First-principles data

Calculations on Mg(OH) → Mg + OH (gas phase) with ωB97M-V//ωB97X-D3(BJ) (remark: not checked against measurements) yield a BDE(0 K) of 2.85 eV. With PBE0-D3(BJ)//ωB97X-D3(BJ), we obtain for the gas-phase dissociation NI3 → NI2 + I (remark: not checked against measurements) a BDE(0 K) of 0.88 eV. Calculations on the reaction TaBr₅(g) → TaBr₄(g) + Br(g) with B2GP-PLYP-D3(BJ)//ωB97X-D3(BJ) (remark: not checked against measurements) yield a BDE(0 K) of 3.03 eV. Calculations on the reaction FeF₂(CO)(g) → FeF(CO)(g) + F(g) with B2GP-PLYP-D3(BJ)//ωB97X-D3(BJ) (remark: not checked against measurements; spin-contaminated) yield a BDE(0 K) of 4.64 eV. With B2GP-PLYP-D3(BJ)//ωB97X-D3(BJ), we obtain for the gas-phase dissociation IrF3(OH) → IrF2(OH) + F (remark: not checked against measurements) a BDE(0 K) of 3.69 eV. With B2GP-PLYP-D3(BJ)//ωB97X-D3(BJ), we obtain for the gas-phase dissociation NbO(OMe)3 → NbO(OMe)2 + OCH3 (remark: not checked against measurements) a BDE(0 K) of 4.69 eV. With B2GP-PLYP-D3(BJ)//ωB97X-D3(BJ), we obtain for the gas-phase dissociation IrCp(PH3) → IrCp + PH3 (remark: not checked against measurements) a BDE(0 K) of 2.54 eV. With r2SCAN-D4//ωB97X-D3(BJ), we obtain for the gas-phase dissociation RhMe(CO) → RhMe + CO (remark: not checked against measurements; a ground state's spin is unsure) a BDE(0 K) of 2.46 eV.